Calculated properties

According to GGA-PBEsol, substitutional cobalt (Co_W) in cubic W (Im3̄m, No. 229) has a local magnetic moment on the solute atom of 1.5 μ_B and a ΔM_tot (defective minus pristine cell) of 2.1 μ_B.
According to GGA-PBEsol, substitutional beryllium (Be_Co) in hcp Co (P6₃/mmc, No. 194) has a local magnetic moment on the solute atom of -0.1 μ_B and a ΔM_tot (defective minus pristine cell) of -2.3 μ_B.
According to GGA-PBEsol, a pair made of substitutional vanadium and the vacancy in face-centered cubic Au (in the energetically most favorable arrangement on its migration route) has a local magnetic moment on the solute atom of 2.2 μ_B and a ΔM_tot (defective minus pristine cell) of 3.1 μ_B.
According to RPBE, substitutional yttrium (Y_Ni) in fcc Ni has a local magnetic moment on the solute atom of -0.1 μ_B and a ΔM_tot (defective minus pristine cell) of -3.3 μ_B.